Simulation summary

bare Ta(110) following chlorine adsorption, 1.1 × 10¹⁴ cm⁻² Cl added, A = 0.92 nm² per surface cell
functional: r2SCAN+rVV10
remark: this method missed its lab check on level shifts
work function: 4.77 eV
change in work function from the unmodified surface: -0.17 eV